Within r²SCAN+rVV10, a rearranged form of bare C54-TiSi2(001), after adsorbing 15.3 N per nm² (1.57 nm² cell) (remark: a rebuilt layer, which a real surface needn't reach) is found to have a work function Φ of 4.40 eV and a ΔWF vs. unmodified surface of -0.10 eV.
An unsupported 1.25-nm-thick nanosheet with (110) faces, made of osmium monosilicide (OsSi) (Pm-3m) (6-layer slab) was studied in PBEsol on rescaled r²SCAN geometries (remark: this method missed its lab check on elements' work functions), where its work function Φ equals 5.12 eV.
Within r2SCAN, a free-standing 2.05 nm diameter [100] nanowire of TaP (I41md) (70 atoms per repeat, as Ta35P35) (remark: this method missed its lab check on elements' work functions; partly reconstructed from the ideal cut; magnetic here, unlike the bulk, perhaps spuriously) is found to have a work function Φ of 4.15 eV.
Within RPBE on rescaled r²SCAN geometries, a free-standing 1.12 nm thick (110) film of W (Im-3m) (5 atomic layers, with 7 Cl atoms/nm² adsorbed in an ordered layer on the top face) (remark: this method missed its lab check on elements' work functions) is found to have a work function Φ averaged over both faces of 4.46 eV.
CH3C* on Rh(100) (slab area 1.16 × 10⁻¹⁴ cm² per cell) was studied in rev-vdW-DF2 (remark: a forced packing, past saturation), where its work function at a coverage of 11.2 per nm² equals 3.14 eV, its mean net charge per adsorbate from Bader analysis, coverage 11.2 per nm² equals -0.31 e, its work function at a coverage of 12.0 per nm² equals 3.00 eV and its mean net charge per adsorbate from Bader analysis, coverage 12.0 per nm² equals -0.30 e.
A free-standing 1.13 nm thick (110) film of CoSi2 (Fm-3m) (6 atomic layers, with 5 Cl atoms/nm² adsorbed in an ordered layer on the top face) was studied in r2SCAN (remark: this method missed its lab check on elements' work functions), where its work function Φ averaged over both faces equals 4.97 eV.
Within PBEsol on rescaled r²SCAN geometries, an unsupported 1.88-nm-thick nanosheet with (101) faces, made of HfAl3 (I4/mmm) (D0_22, 21-layer slab, both surfaces Al-terminated, cleavage plane 0.90 Å above the next Al plane) (remark: this method missed its lab check on elements' work functions; partly reconstructed from the ideal cut) is found to have a work function Φ of 4.16 eV.
an adlayer of N(CH3)2 on Al/Cu-terminated η2-CuAl(001) (axes b < c < a) (1.23 nm² cell) was studied in rev-vdW-DF2 (remark: the surface itself rearranges), where its work function at a coverage of 2.4 per nm² equals 3.12 eV, its mean net charge per adsorbate from Bader analysis, coverage 2.4 per nm² equals -0.91 e, its work function at a coverage of 3.2 per nm² equals 3.49 eV, its mean net charge per adsorbate from Bader analysis, coverage 3.2 per nm² equals -0.84 e, its work function at a coverage of 4.1 per nm² equals 3.38 eV and its mean net charge per adsorbate from Bader analysis, coverage 4.1 per nm² equals -0.82 e.